Calculated properties

a Si dangling bond (backed by three Si) near the interface of HfSiO4 on Si(001), 0.6 Å into the Si from interface 1, the upper (001) face of Si against HfSiO4, total charge 0, reaction: Si-H → H in one of that atom's back bonds | r²SCAN + transition-state theory with a kT/h prefactor (remark: one path at one site in one model; the same calculation in HSE06 missed its lab check) | log10 of the ZPE-corrected forward rate constant in s⁻¹ at 125 °C: -7.8 | log10 of the ZPE-corrected forward rate constant in s⁻¹ at 400 °C: 0.9
a Si dangling bond (backed by three O) near the interface of SiO2 on Si0.5Ge0.5(001) strained to Si, 3.6 Å into the amorphous SiO2 from interface 2, total charge 0, reaction: Si-H → bare Si + H on a nearby anion | HSE06 + transition-state theory with a kT/h prefactor (remark: one path at one site in one model; this method missed its lab check) | log10 of the ZPE-corrected forward rate constant in s⁻¹ at 125 °C: -33.5 | log10 of the ZPE-corrected forward rate constant in s⁻¹ at 400 °C: -14.3 | log10 k_−1 (k_−1 in s⁻¹, reverse step, ZPE-corrected) at 125 °C: -1.6 | log10 k_−1 (k_−1 in s⁻¹, reverse step, ZPE-corrected) at 400 °C: 4.6
intact Si–O bond close to the interface of SiO₂ on Si₀.₇₅Ge₀.₂₅(001) strained to the Si lattice, 0.8 Å into the amorphous SiO2 from interface 1, total charge 0, reaction: Si-O + H2O → Si-OH + H-O | RPBE + transition-state theory with a kT/h prefactor (remark: one path at one site in one model; the bonds that change differ from those named; not checked against measurements) | log10 of the ZPE-corrected forward rate constant in s⁻¹ at 125 °C: -10.9 | log10 of the ZPE-corrected forward rate constant in s⁻¹ at 400 °C: -1.0 | log10 k_−1 (k_−1 in s⁻¹, reverse step, ZPE-corrected) at 125 °C: 7.9 | log10 k_−1 (k_−1 in s⁻¹, reverse step, ZPE-corrected) at 400 °C: 10.2
Si•(O₂Si) dangling bond near the Si(001)/SiO₂ boundary in interface model 2, 0.9 Å into the amorphous SiO2 from interface 1, total charge 0, reaction: Si-H + H2S → Si-SH + H2 | r²SCAN+rVV10 + transition-state theory with a kT/h prefactor (remark: one path at one site in one model; not checked against measurements) | log10 of the ZPE-corrected forward rate constant in s⁻¹ at 125 °C: -6.6 | log10 of the ZPE-corrected forward rate constant in s⁻¹ at 400 °C: 1.6 | log10 k_−1 (k_−1 in s⁻¹, reverse step, ZPE-corrected) at 125 °C: -2.6 | log10 k_−1 (k_−1 in s⁻¹, reverse step, ZPE-corrected) at 400 °C: 4.0
V_O defect in the vicinity of the polar-face 4H-SiC/nitrided SiO₂ interface, 0.6 Å into the amorphous SiO2 from interface 2, the C face, (000-1), of 4H-SiC against nitrided SiO2, total charge 0, reaction: Si-C + H2 → Si-H + H-C | HISS + transition-state theory with a kT/h prefactor (remark: one path at one site in one model; the reactants have a lower arrangement; not checked against measurements) | log10 of the ZPE-corrected forward rate constant in s⁻¹ at 125 °C: -12.8 | log10 of the ZPE-corrected forward rate constant in s⁻¹ at 400 °C: -2.1